With LC-ωPBE-D3(BJ)/SMD//B3LYP-D4, we obtain for H$_3$PO$_4$-mediated Hf–O bond scission in the HfO$_2$ model cluster HfF$_3$-OHf(OH)$_3$ in water (3 added explicit waters, c(etchant) = 1 mol/L, via initial addition of the new group to the metal) (remark: this method missed its lab check; the metal has fewer neighbors than in many solids, so may react far more easily than its film; the metal may hold too few waters; ωB97M-V's barriers on metals are below measured ones; forms with a further bridge, which can be much lower, were left out) a Gibbs free energy barrier at 25 °C (largest rise from the reactants or any preceding minimum) of 51.9 kJ mol⁻¹ and a log₁₀(k$_{TST}$/s⁻¹) per bond (25 °C, [etchant] = 1 M) of 3.7. Calculations on the Ti(C$_6$H$_6$)$_2$* → Ti(C$_6$H$_6$)* + C$_6$H$_6$* step on Si-terminated C54 TiSi$_2$(111) at a CH$_3$ pre-coverage of 7.7 nm⁻² (cell cross-section 1.82 nm^2) with rev-vdW-DF2 (remark: this method missed its lab check on clean surfaces' barriers; the surface itself rearranges; it binds differently on the clean surface; the clean surface's value is doubtful) yield a ΔΔE_TS (covered − clean, each vs. gas phase) of 1.68 eV. With DD-r2SCAN, we obtain for the Si-As pair (Si$_\text{Ge}$–As$_\text{Ge}$) in rutile germanium(IV) oxide (ground-state structure at each charge state q) (remark: its two charges lie on unlike sites or axes; not checked against measurements) a transition level ε(+/-) measured from the VBM of 4.48 eV, a pressure coefficient of the (+1/-1) charge transition level with respect to the valence band edge of 34 meV/GPa and a pressure coefficient of E$_C$ − ε(+1/-1) of 18 meV/GPa. Calculations on BAs (boron monoarsenide) [F-43m, No. 216] (biaxial tension, ε$_{xx}$ = ε$_{yy}$, σ$_{zz}$ = 0, z ⊥ (100)) with r2SCAN yield a B-As bond length (most elongated bond) under a biaxial strain of 22% of 2.306 angstrom, a B-As bond length (most elongated bond) under a biaxial strain of 24% of 2.323 angstrom, a B-As bond length (most elongated bond) under a biaxial strain of 26% of 2.341 angstrom and a B-As bond length (most elongated bond) under a biaxial strain of 28% of 2.352 angstrom. Calculations on an O-vacancy defect with NH added, near the a-Al$_2$O$_3$/a-InGaZnO$_4$ heterointerface (1.5 Å from interface 1 on the amorphous InGaZnO$_4$ side) with HISS (remark: one site in one model; shallow levels aren't counted; the passivant doesn't stay bonded at the defect; includes a wider rearrangement of the stack; a more oxidized form may be more stable) yield a lowest-formation-energy charge state with the Fermi level at the valence band edge of amorphous InGaZnO$_4$ of 6 e. With RPBE-D3(0) on r2SCAN+rVV10 geometries, we obtain for one Si atom on free-standing graphene with a divacancy rebuilt as three pentagons and three heptagons (remark: barely checked against measurements) an adsorption energy E$_{ads}$ at the most favourable site (referenced to the free atom, positive means bound) of 2.74 eV and a change in adsorption energy from the pristine sheet to the deepest site, negative if more strongly bound of -2.31 eV. Calculations on Rh diffusing by the vacancy mechanism in WSi$_2$ (tungsten silicide) [I4/mmm, No. 139] (W-substitutional, in a pair with V_W, rich limits at Δμ$_i$ = 0 or zero vacancy formation energy, whichever is reached first, without other compounds) with r2SCAN (remark: this method missed its lab check; may not be converged with the cell's size; an upper bound; diffusion in real samples may be far faster) yield a diffusion activation energy at the equilibrium vacancy concentration under W-rich conditions of 9.85 eV and a diffusion activation energy at the equilibrium vacancy concentration under Si-rich conditions of 8.91 eV. With LDA, we obtain for polar orthorhombic (Pca21) HfO$_2$ with Ce on 12.5% of the cation sites (Hf$_{28}$Ce$_4$O$_{64}$ SQS supercell, one configuration, matched to the polar phase's (001) plane at +2% biaxial strain, own lowest-energy orientation) (remark: not checked against measurements) a smallest of the three pseudocubic lattice parameters of 4.966 angstrom, an intermediate pseudocubic lattice constant of 5.133 angstrom and a longest pseudocubic lattice parameter of 5.322 angstrom. With r2SCAN, we obtain for Ge on Si's site near Si on Ni's site in NiSi2 [Fm-3m] (remark: the real crystal may never be dilute in its defects) a relaxation volume in a 192-site supercell of 13.7 Å^3, a shortest defect–Ni distance of 2.39 angstrom and a net atomic charge of the Ge defect atom from Bader analysis of 0.08 e. With B3LYP-D4/C-PCM with no outer waters, we obtain for the uncharged aqueous species [Cu(HO$_2$)(H$_2$O$_2$)(O$_2$)(H$_2$O)] (square planar, triplet, ligand bound by 2 O and 1 OH, protonated at O ×2 and coordinated O; ligand, in any protonation state: peroxide) (remark: a ligand is largely a radical, so the oxidation state is only formal) a d$_{min}$(Cu–O_ligand) of 1.910 angstrom, a d$_{max}$(Cu–O_L) of 2.004 angstrom, a bond length from Cu to the ligand's OH of 2.094 Å and a r(Cu–O$_{water}$) of 1.995 angstrom. With HSE06 on r2SCAN geometries, we obtain for an In atom (bonded to 6 O; 2.78 Å from the defect) at an O vacancy holding one H (charge -1; as H on metal; the missing O was bonded to 1 In and 3 Zn; nearest metals In at 1.5 Å, Zn at 1.8 Å, Zn at 1.9 Å, Zn at 2.2 Å and In at 3.3 Å) in amorphous In-Zn oxide (In:Zn = 1:3) (remark: such values missed their lab check, which had only other elements; a learned potential made the glass; it may ionize in a larger cell; metals trap two of the electrons, and in HSE06 such forms are almost never as stable as charge +1) a quadrupole coupling constant C_Q of ¹¹⁵In of 72 MHz. Calculations on a C atom (bonded to 3 H and N; one of 6 alike) of intact adsorbed HfCp(NMe2)3 on bare W(110) (coverage 0.88 per nm²) with r2SCAN ΔSCF on r2SCAN+rVV10 geometries (remark: not checked against measurements; partly dissociated, with a bond stretched by over 18%; the hole is probably overscreened in this small cell; a charge-transfer final state, so the main line may lie higher) yield a work-function-corrected C 1s BE shift (adsorbate-free surface Φ added) relative to C coordinated to 3 H and one N in tris(dimethylamino)cyclopentadienylhafnium vapor of 0.09 eV and a final-state (screening) part of the C 1s shift (relative to C bonded to 3 H and N in gaseous HfCp(NMe2)3, after adding the adsorbate-free surface's work function) of -1.40 eV. Calculations on the Cu-Zn pair (Cu$_\text{i}$–Zn$_\text{Si}$) in diamond cubic elemental silicon [Fd-3m, No. 227] (spin magnetic moments of 1 and 0 μB in charge states 0 and -1, respectively) with HSE06 (remark: such values missed their lab check) yield a 0 K emission peak width (FWHM) for capture of a CBM electron by the 0 charge state of 0.12 eV. Calculations on an Ag-on-In substitution (Ag$_\text{In}$) in bixbyite diindium trioxide (charge -1, spin 1/2, on the In site with 6 O at a mean 2.19 Å, about C2 symmetry, nucleus: In with 6 O at 2.14 to 2.24 Å, 3.77 Å from the atom with the most spin, mean of 2 alike) with r2SCAN on HSE06 geometries (remark: the isotropic part lacks core polarization) yield an A$_{iso}$(¹¹⁵In) of -15.5 MHz and an axial hyperfine parameter b for indium-115 (with A∥ = a + 2b) of 1.62 MHz. With optB88-vdW on rev-vdW-DF2 geometries, we obtain for an ordered monolayer of the thiol C6H6S (R-SH → RS* + ½ H2, R = phenyl) on bare WC(0001), ending in W (remark: not checked against measurements; a small difference, which magnifies errors; at one density or more, a ring has leant over, and binds through its carbons) a grafting energy per additional molecule between grafting densities of 3.42 and 3.90 nm⁻² (negative = favourable) of -4.0 eV and a grafting energy per additional molecule between grafting densities of 3.90 and 4.55 nm⁻² (negative = favourable) of -1.8 eV. With PBEsol ΔSCF on r2SCAN+rVV10 geometries, we obtain for a Si atom (in Cl3Si; bonded to 3 Cl, and to O of the surface) of reacted SiCl4 (split into Cl3Si (on O) and Cl (on La)) on hydroxylated hexagonal La2O3(0001), with 10.0 OH per nm² (coverage 0.83 per nm²) (remark: not checked against measurements; one of several forms of this termination; the surface is metastable, as it has a lower form; other products may be lower; a little less sure, as it converged slowly) a ΔBE(Si 2p3/2) vs. gas-phase SiCl$_4$ (reference Si bonded to 4 Cl) of -3.47 eV. Calculations on the H-Fe pair (H$_\text{i}$–Fe$_\text{Ga}$) in wurtzite gallium mononitride [P6$_3$mc, No. 186] (spin magnetic moments of 5 and 4 μB in charge states +1 and 0, respectively, metastable in charge state 0) with HSE06 yield a generalised configuration coordinate offset ΔQ between the +1 and 0 charge states of 2.89 amu^½ Å and a maximum displacement of any atom between the q = +1 and q = 0 geometries of 0.30 angstrom. Calculations on Zn and Ti co-doped wurtzite Al$_{0.67}$Sc$_{0.33}$N (8.33% and 8.33% of cation sites, respectively) (σ = 0, Al$_{24}$Sc$_{16}$Ti$_4$Zn$_4$N$_{48}$ SQS (one configuration), homogeneous P reversal, wurtzite → h-BN-like → inverted wurtzite) with PBEsol (remark: not checked against measurements) yield an energy barrier for polarization reversal of 23.1 meV per formula unit, a reaction energy of polarization switching, E$_{final}$ − E$_{initial}$, without dopant rearrangement of 9.9 meV per formula unit and a spontaneous polarization P$_s$ (half the switched charge along c) of 96.6 μC/cm². With HSE06, we obtain for P on C's site with added H near the interface of SiO2 on 4H-SiC(11-20) (2.1 Å into the 4H-SiC from interface 1) (remark: one site in one model) a net magnetic moment (spin only) in charge state -1 of 1 Bohr magnetons and a largest atomic Hirshfeld spin population, on C, charge state -1 of 0.51 Bohr magnetons. With rev-vdW-DF2, we obtain for the band of the antisymmetric C-H stretch of CH3 bonded to Mo (one mode per cell) at the reacting site after the step O-MoCl4* + AlMe3 → O-MoMeCl3* + AlMe2Cl (earlier: MoCl5 binds at O-H and loses Cl as HCl) on SiO$_2$(101) (α-cristobalite, 4.9 single silanols/nm²) (supercell cross-section 1.6 nm²) (remark: the product may have lower forms) an average bond length for the stretching mode of 1.098 angstrom. Calculations on the reaction CH3NC* → CH2NC* + H* on Al/Ru-terminated RuAl(110) with optB88-vdW//rev-vdW-DF2 (remark: the same calculation in rev-vdW-DF2 missed its lab check) yield a forward barrier E$_a$,fwd, referenced to the adsorbed reactant of 0.99 eV. With RPBE//r2SCAN+rVV10, we obtain for the reaction Ni* + 2 HCl(g) + CO(g) → Ni vacancy holding 2 H + NiCl2(CO)(g) at a top Ni atom (originally bonded to 5 O) on clean NiO(100) (1.38 nm^2 surface supercell) (remark: not checked against measurements; another spin state is close in energy) an overall reaction energy per atom removed of -0.73 eV. With harmonic transition-state theory on r2SCAN+rVV10//rev-vdW-DF2, we obtain for RuCl₄(a) → RuCl₃(a) + Cl(a) on the Ru(0001) surface with a preadsorbed chlorine density of 5.9 atoms/nm² (lateral cell area: 1.02 nm²) (remark: the same calculation in rev-vdW-DF2 missed its lab check on clean surfaces' barriers; the barrier may be too high, as the path starts above the reactants' lowest state; any barrier to entering the layer is left out; only an estimate, as no saddle converged; may be too fast, as any rise to the separated fragments isn't counted; may be bound too weakly, as this method favours another spin) a log10 of the reactive sticking probability at 300 °C, assuming no blocking by the layer of 0.0. Calculations on a Ga atom (bonded to 4 O; 2.99 Å from the defect) at an O vacancy holding one H (charge +1; as H on metal; the missing O was bonded to 2 Ga and 1 Zn; nearest metals Zn at 1.7 Å, Ga at 1.8 Å, Ga at 3.1 Å, Ga at 3.3 Å and Ga at 3.3 Å) in Ga-Zn-O in the amorphous phase (Ga:Zn at. ratio 2:1) with LAK on r2SCAN geometries (remark: such values missed their lab check; a learned potential made the glass) yield a C_Q(⁷¹Ga) of -17.0 MHz. With HSE06 ΔSCF on r2SCAN+rVV10 geometries, we obtain for a Co atom (bonded to 7 C) of intact adsorbed CoCp(CO)2 on hydroxylated monoclinic ZrO$_2$ (-111) facet with 4.5 μ-OH groups per nm² (surface coverage 0.75 nm⁻²) (remark: not checked against measurements; less sure for a transition metal in a compound) a core-level Co 2p3/2 binding-energy shift relative to Co bonded to 7 C in gaseous CoCp(CO)2 of -0.32 eV. With harmonic transition-state theory on RPBE//rev-vdW-DF2, we obtain for RhCl(PF₃)₂(a) → RhCl(PF₃)(a) + PF₃(a) on boron-precovered rhodium (211) at 11.2 B nm⁻² (lateral cell area: 1.78 nm²) (remark: the surface itself rearranges; a bond is so stretched that an adsorbate may be little more than its pieces; it may split as it lands; may be too fast, as any rise to the separated fragments isn't counted) a base-10 logarithm of the forward reaction rate constant in s⁻¹ at 200 °C of 11.2, a base-10 logarithm of the forward reaction rate constant in s⁻¹ at 300 °C of 11.4 and a base-10 logarithm of the forward reaction rate constant in s⁻¹ at 400 °C of 11.5. Calculations on adsorbed SiH$_2$F$_2$ on Si/Ti-terminated Ti$_5$Si$_3$(0001) with r2SCAN+rVV10//rev-vdW-DF2 (remark: the same calculation in rev-vdW-DF2 missed its lab check on binding energies; run without spin, with rev-vdW-DF2's change with spin added; the program warned about an electronic state) yield a ΔG$_{ads}$ (harmonic approximation, 200 °C, 10 Pa) of -1.26 eV, a ΔG$_{ads}$ (harmonic approximation, 300 °C, 10 Pa) of -0.99 eV and a ΔG$_{ads}$ (harmonic approximation, 400 °C, 10 Pa) of -0.72 eV. Calculations on the H interstitial near the amorphous SiO$_2$/monolayer MoS$_2$ interface (0.4 Å into monolayer MoS$_2$ from interface 2, bonded to 1 O in charge state +1 and to 1 S in charge state -1) with HSE06+D3(BJ) (remark: one site in one model; a metastable level; this method missed its lab check) yield a trap level E$_t$(0/-1) measured from E$_V$ of the MoS$_2$ monolayer of 1.80 eV, an ε(0/-1) below the CBM of monolayer MoS$_2$ of 0.32 eV, a thermodynamic transition level ε(0/-1) relative to the valence band maximum of amorphous SiO$_2$ of 4.58 eV and a conduction band minimum of amorphous SiO$_2$ minus the (0/-1) charge transition level of 2.90 eV. Calculations on a bilayer of GaSe-type GaInSe2 (Se-In-Ga-Se from the bottom) on ZrSe2 sliding from AbC AccA to AbC BaaB stacking (stacking order: bottom → top, anions: uppercase, in-plane lattices: strained to match) with r2SCAN+rVV10 (remark: not checked against measurements) yield a unit-cell parameter of 3.832 angstrom, an ε$_{biax}$(ZrSe$_2$ layer) of 1.07 %, a biaxial strain of the GaSe-type GaInSe2 (Se-In-Ga-Se from the bottom) layer of -1.04 %, a magnitude of the electrostatic potential step across a lone GaSe-type GaInSe2 layer on this lattice of 0.293 V, a change in electrostatic potential difference across the slab (vacuum above minus vacuum below) of -61.8 mV and a 2D switchable OOP polarization (half the absolute change in dipole moment per area) of 0.274 pC/m. Calculations on the 3C polytype of SiC (F-43m) with manganese substituting for 3.12% of the carbon at a dopant density of 1.5×10²¹ cm⁻³ (q = 0 dopants in a periodic supercell, undoped-host r2SCAN lattice parameters, site symmetry C$_s$, scalar-relativistic) with TASK on r2SCAN geometries (remark: not checked against measurements; another form is close in energy, and other methods may prefer it; one dopant per cell can't show mixed charge states) yield a number of delocalized host-band carriers per dopant atom of 0.00. With transition-state theory on r2SCAN+rVV10, we obtain for a single Mg adatom on clean ZrN(100) (remark: this method missed its lab check on barriers; the program warned about an electronic state) a per-path rate constant for hopping in the lowest-barrier direction at 25 °C of 29000 s⁻¹, a per-path rate constant for hopping in the lowest-barrier direction at 100 °C of 1.4e+06 s⁻¹, a per-path rate constant for hopping in the lowest-barrier direction at 250 °C of 1.3e+08 s⁻¹ and a per-path rate constant for hopping in the lowest-barrier direction at 400 °C of 1.5e+09 s⁻¹. Calculations on the (01-11) face of Al$_2$O$_3$ (aluminum(III) oxide) [R-3c, No. 167] (corundum-type structure, 11.8 Å slab, relaxed in the 1×1 cell, a corrugated cut whose sides interlock by 0.44 Å, with O outermost on both sides, for the O atom 0.68 Å below the outermost atom) with r2SCAN (remark: may depend on the slab's thickness) yield a z − z$_{bulk}$ (z along the outward surface normal) of -0.06 angstrom, a displacement parallel to the surface from the ideal bulk site of 0.09 angstrom, a net Bader charge of -1.65 e and a shortest oxygen-aluminum distance of 1.765 angstrom.